DFT results

Compound & Case & Method & Remark & Reaction energy for uptake of the ligand [eV] \\
\hline
α-AlF3(01-12) at its sixfold site & reaction Al* + F* + HBr(g) → AlBr* + HF(g) at a top Al atom (originally bonded to 6 F), 1.92 nm² cell & r2SCAN+rVV10 & not checked against measurements & 0.38 \\
AlN(0001), with three F for every four top Al atoms & reaction Al* + F* + Si(CH3)3(OCH3)(g) → Al(OCH3)* + SiF(CH3)3(g) at a top Al atom (originally bonded to 3 N and 3 F), 1.33 nm² cell & HSE06-D3(BJ)//r2SCAN+rVV10 & not checked against measurements; the polar slab has an unscreened field & -0.90 \\